Crystal; Space group; System; Theory; Remark; Surface energy [J/m2]
trigonal Mg2SeTe; P3m1, No. 156; (11-20) surface plane, slab thickness = 8.8 Å; HSE06 hybrid DFT; -; 0.33
tetragonal Zr4CoAg; P4/mcc, No. 124; (101) surface plane, slab thickness = 4.1 Å; r2SCAN+rVV10; -; 1.89
orthorhombic ScAsTe; Pnma, No. 62; (010) surface plane, slab thickness = 7.8 Å; r2SCAN meta-GGA; -; 0.86
trigonal Pd2NiSb6; P-31m, No. 162; (11-20) surface plane, slab thickness = 13.2 Å; HSE06 hybrid DFT; doubtful: it includes the strain energy of another functional's geometry; 0.70
orthorhombic Pd8Zn2As; Immm, No. 71; (001) surface plane, slab thickness = 19.7 Å; r2SCAN meta-GGA; -; 1.43
tetragonal Hf3MoRu2; P4/mmm, No. 123; (110) surface plane, slab thickness = 4.5 Å; HSE06 hybrid DFT; doubtful: it includes the strain energy of another functional's geometry; 2.29
orthorhombic BaSrCdPBi; Cmc21, No. 36; (110) surface plane, slab thickness = 13.3 Å; r2SCAN meta-GGA; -; 0.71
tetragonal BaY4In5; P4/mmm, No. 123; (110) surface plane, slab thickness = 10.7 Å; GGA-PBEsol; -; 0.86